{"formula": "Pb5Se3Te2 (100)", "sg": "C2/m, No. 12", "case": "film thickness 19.4 Å", "xc": "HSE06", "electron affinity χ [eV]": 4.0}
{"formula": "cubic TiC", "xc": "r²SCAN+rVV10", "B0 [GPa]": 267, "expt.": "bulk modulus = 242 GPa (NaCl structure, from elastic constants)"}
{"formula": "molybdomenite (PbSeO3)", "case": "(001) slab, film thickness 12.8 Å", "xc": "PBEsol", "E_vac − E_VBM [eV]": 5.8}
{"formula": "Al2PSb", "sg": "R3m, No. 160", "case": "neutral antisite Al on the Sb sublattice, 28 atoms/cell", "xc": "RPBE", "remark": "doubtful", "total magnetic moment per cell [μ_B]": 0.213, "maximum site-projected spin moment [μ_B]": 0.055}
{"formula": "Hf2Ti2CN3", "sg": "R-3m", "case": "neutral Ti-on-Hf antisite, 32-atom cell, from the pure elements", "xc": "rSCAN", "remark": "doubtful: it includes the strain energy of another functional's geometry", "defect formation energy [eV]": 0.0}
{"formula": "MgSrSeTe (11-20)", "sg": "R3m, No. 160", "case": "film thickness 6.5 Å", "xc": "AM05", "E_vac − E_VBM [eV]": 4.0}
{"formula": "HfC (hafnium carbide)", "sg": "P6_3mc, No. 186", "case": "C-site B (5-fold site), 1 of 16 replaced", "xc": "PET-OMat-S (machine-learned potential)", "substitution energy E_sub [eV]": 1.9}
{"formula": "Zr2GeSiO8", "sg": "I-4", "case": "Hf substituting for Zr (site 1 of 2), 1 in 4", "xc": "MACE-MPA-0 (machine-learned potential)", "substitution energy E_sub [eV]": -0.5}